First-principles data

Cr substituting for Zr in monoclinic zirconium dioxide (P2₁/c) (charge +1, spin 1/2, about C1 symmetry, nucleus: Zr with 7 O at 2.06 to 2.31 Å, 3.33 Å from the atom with the most spin) was studied in r2SCAN on HSE06 geometries (remark: hardly checked against measurements for such a metal; the isotropic part lacks core polarization; in a test radical the isotropic part was over 25% off the all-electron value), where its axial hyperfine parameter b of ⁹¹Zr (defined by A∥ = a + 2b) equals -1.02 MHz.